[HSE06 + spin-orbit coupling] mixed-valence perovskite CsAuCl3, p-type carriers: Seebeck coefficient at 600 K (doping 1e+18 per cm³) = 588 μV/K, Seebeck coefficient at 600 K (doping 1e+19 per cm³) = 391 μV/K, Seebeck coefficient at 600 K (doping 1e+20 per cm³) = 204 μV/K, Seebeck coefficient at 600 K (doping 1e+21 per cm³) = 62 μV/K